## isolated system of one neutral manganese atom and one neutral copper atom, lowest-lying state found, measured from the free-atom dissociation limit
scalar-relativistic ωB97M-V results
remark: not checked against measurements
V(r = 0.6 Å): 607.7 eV
V(r = 0.7 Å): 341.0 eV
V(r = 0.8 Å): 202.7 eV
V(r = 0.9 Å): 124.0 eV
V(r = 1 Å): 77.06 eV
V(r = 1.1 Å): 48.70 eV

## isolated system of one neutral boron atom and one neutral cobalt atom, lowest-lying state found, measured from the free-atom dissociation limit
scalar-relativistic CCSD(T) results
remark: not checked against measurements
V(r = 0.1 Å): 9643.3 eV
V(r = 0.125 Å): 6728.3 eV
V(r = 0.15 Å): 4909.4 eV
V(r = 0.2 Å): 2815.2 eV
V(r = 0.25 Å): 1727.8 eV
V(r = 0.3 Å): 1123.8 eV

## isolated system of one neutral yttrium atom and one neutral zirconium atom, lowest-lying state found, measured from the free-atom dissociation limit
scalar-relativistic PBE0 results
remark: not checked against measurements
V(r = 0.7 Å): 771.3 eV
V(r = 0.8 Å): 485.9 eV
V(r = 0.9 Å): 311.4 eV
V(r = 1 Å): 200.7 eV
V(r = 1.1 Å): 130.4 eV
V(r = 1.2 Å): 84.33 eV

## isolated system of one neutral hydrogen atom and one neutral bromine atom, lowest-lying state found, measured from the free-atom dissociation limit
scalar-relativistic MP2 results
remark: not checked against measurements
V(r = 0.25 Å): 447.4 eV
V(r = 0.3 Å): 294.9 eV
V(r = 0.35 Å): 205.3 eV
V(r = 0.4 Å): 148.8 eV
V(r = 0.45 Å): 110.7 eV
V(r = 0.5 Å): 83.43 eV

## isolated system of one neutral silicon atom and one neutral scandium atom, lowest-lying state found, measured from the free-atom dissociation limit
scalar-relativistic ωB97M-V results
remark: not checked against measurements
V(r = 0.45 Å): 910.1 eV
V(r = 0.5 Å): 676.4 eV
V(r = 0.6 Å): 404.0 eV
V(r = 0.7 Å): 263.2 eV
V(r = 0.8 Å): 178.9 eV
V(r = 0.9 Å): 118.3 eV

## isolated system of one neutral argon atom and one neutral tantalum atom, lowest-lying state found, measured from the free-atom dissociation limit
scalar-relativistic CCSD(T) results
remark: not checked against measurements; lacks spin-orbit coupling, which matters here
V(r = 1.6 Å): 13.69 eV
V(r = 1.8 Å): 6.351 eV
V(r = 2 Å): 2.870 eV
V(r = 2.2 Å): 1.332 eV
V(r = 2.4 Å): 0.677 eV
V(r = 2.6 Å): 0.388 eV

## isolated system of one neutral scandium atom and one neutral silver atom, lowest-lying state found, measured from the free-atom dissociation limit
scalar-relativistic LDA results
remark: not checked against measurements
V(r = 0.25 Å): 10149.7 eV
V(r = 0.3 Å): 6707.5 eV
V(r = 0.35 Å): 4502.7 eV
V(r = 0.4 Å): 3150.0 eV
V(r = 0.45 Å): 2273.3 eV
V(r = 0.5 Å): 1683.0 eV

## isolated system of one neutral nickel atom and one neutral zirconium atom, lowest-lying state found, measured from the free-atom dissociation limit
scalar-relativistic PBE0 results
remark: not checked against measurements
V(r = 0.6 Å): 993.9 eV
V(r = 0.7 Å): 537.0 eV
V(r = 0.8 Å): 298.4 eV
V(r = 0.9 Å): 172.7 eV
V(r = 1 Å): 102.8 eV
V(r = 1.1 Å): 61.66 eV